| Compound | Space group | System | Method | Remark | Magnetic moment per atom [μB per atom] |
|---|---|---|---|---|---|
| CuAgBiF<sub>8</sub> | Cm | - | rev-vdW-DF2 | - | 0.1 |
| Ru<sub>2</sub>CoNi<sub>2</sub>Al<sub>3</sub> (11-20) | R3m | 10.2 Å thick layer | HSE | doubtful: the cells may be in different spin or electronic states, so their differences needn't come from the stated change | 0.5 |
| Sr<sub>2</sub>CuFeO<sub>3</sub>S (100) | P4/nmm | 9.6 Å thick layer | r²SCAN | doubtful: a reported test of magnetic order or of stability may not show what is said of it | 0.6 |
| Ca<sub>2</sub>CoCuO<sub>4</sub> | Cmmm | - | GGA-PBEsol | - | 0.3 |
| PuRu | Pm-3m | - | PBEsol+SOC | doubtful | 1.9 |
| FePt3 | I4/mmm | (100) surface, 3.9 Å film | LDA | - | 1.1 |
| MgMnSi (100) | P4/nmm | 3.8 Å thick layer | r²SCAN | - | 1.4 |
| Mn2Pd6Ag | C2/m | (100) surface, 8.2 Å film | HSE03 | not the ground state | 1.1 |
| Pt<sub>5</sub>In | - | slab cut parallel to the (010) plane, t<sub>film</sub> ≈ 8 Å, surface ∥ parent {110}_cubic, outermost Pt → Rh | GGA-PBEsol | doubtful | 0.0 |
| SrNiTeO<sub>6</sub> (11-20) | P312 | 5.0 Å thick layer | LDA+U+SOC | - | 0.2 |
| Mg6MnGa2 | - | (10-10) film, about 14 Å thick (on the ordered crystal's own axes), with Sn for the outermost Ga | BEEF-vdW | - | 0.3 |
| GdPdSb<sub>2</sub> | P4/nmm | - | r²SCAN | - | 1.8 |
| ThCr2Si2-type HoFe2Si2 | I4/mmm | - | GGA-PBEsol | - | 0.9 |
| CrAsTe | P213 | (001) surface, 6.3 Å film | GGA-PBEsol | - | 1.0 |
| Ti<sub>2</sub>Cu<sub>3</sub> | I4/mmm | - | LDA | - | 0.0 |
| barium cobaltite (BaCoO<sub>3</sub>) | Cmcm | - | vdW-DF-C09 | - | 0.4 |
| SrMoF<sub>6</sub> (110) | I4/m | 8.7 Å thick layer | GGA-PBEsol | - | 0.2 |
| Sr2SnRuO6 | C2/m | - | LDA | - | 0.2 |
| FePtNi<sub>2</sub> (100) | I4/mmm | 3.6 Å thick layer | r²SCAN | - | 1.3 |
| Mn4RhCo3 | I4/mmm | (100) surface, 10.1 Å film | GGA-PBEsol | - | 2.0 |
| HfVZrCrN<sub>4</sub> | Pmm2 | - | TM | - | 0.5 |
| Hf<sub>2</sub>MnRh (110) | Fm-3m | 11.2 Å thick layer | EV93 | - | 0.2 |
| MnIr<sub>2</sub>Al<sub>4</sub> (0001) | R-3m | 13.4 Å thick layer | PBEsol+SOC | - | 0.4 |
| Ti<sub>4</sub>SnTe<sub>8</sub> (001) | F-43m | 16.9 Å thick layer | LDA | - | 0.1 |